r²SCAN run on GaLuO3 [P6_3/mmc, hexagonal] finished: density = 8.16 g/cm3, signed distance to the hull of all other phases (positive above) = 36 meV/atom, E_coh = 6.11 eV/atom [measured: GaLuO3 (phase not stated): density 8.8 g/cm³]
Boltzmann transport at a constant relaxation time (r2SCAN's bands fitted to HSE06's, with spin-orbit coupling) run on PdRuCa2H6 [Fm-3m, cubic], temperature: 600, bands: hse06, doping: 21 finished: Seebeck coefficient at 600 K and a hole concentration of 10²¹ cm⁻³ in the constant relaxation time approximation = 144 μV K⁻¹, hole conductivity effective mass at p = 10²¹ cm⁻³ and 600 K = 0.42 m₀, Nv*K* (p = 10²¹ cm⁻³, T = 600 K) = 17.6, maximum p-type power factor at 600 K (τ = 10 fs) = 141.7 μW/(cm K²), doping-optimized p-type power factor along the most favorable axis at 600 K for a 10 fs scattering time = 141.7 μW/(cm K²), ratio of the maximum p-type power factor along the best axis to the worst-axis power factor at the same carrier concentration and 600 K = 1.0